First-principles data

At the HSE06 hybrid DFT level, a substitutional aluminum impurity at the magnesium site in magnesium scandium gallium oxide (MgScGaO₄) in Imma, no. 74 shows a (0/+) donor level above the valence band of 4.73 eV and a (0/+) donor level below the conduction band of 0.04 eV.

According to HSE06 hybrid DFT, the germanium self-interstitial in Sr₂GeO₄ (strontium orthogermanate) in P2₁/c, no. 14 has a (2+/4+) transition level above the valence band of 2.42 eV, a (2+/4+) transition level below the conduction band of 3.11 eV, a (0/2+) transition level above the valence band of 3.41 eV, a (0/2+) transition level below the conduction band of 2.12 eV, a (2-/0) transition level above the valence band of 4.49 eV and a (2-/0) transition level below the conduction band of 1.04 eV.

At the HSE06 hybrid DFT level, interstitial Zn in BaZnF4 in Cmc21 (remark: further charges may be stable) shows a (0/2+) transition level above the valence band of 5.20 eV and a (0/2+) transition level below the conduction band of 1.94 eV.

At the HSE06 hybrid DFT level, hafnium on the strontium site in tetragonal strontium hafnate (remark: The perfect crystal gains by a distortion that a defect or a carrier set off in another calculation, so it is probably unstable at 0 K, and these numbers are for the undistorted form) shows a (+/2+) double donor level above the valence band of 4.82 eV, a (+/2+) double donor level below the conduction band of 0.91 eV, a (0/+) donor level above the valence band of 5.29 eV, a (0/+) donor level below the conduction band of 0.43 eV, a (-/0) acceptor level above the valence band of 5.32 eV and a (-/0) acceptor level below the conduction band of 0.41 eV.